DFT results

Task: estimate the r2SCAN+rVV10 result for Ag2Cs2Te4Zr (space group C222).
Answer: elastic constant (C44) 14.0 GPa, elastic constant (C55) 11.3 GPa and elastic constant (C66) 14.0 GPa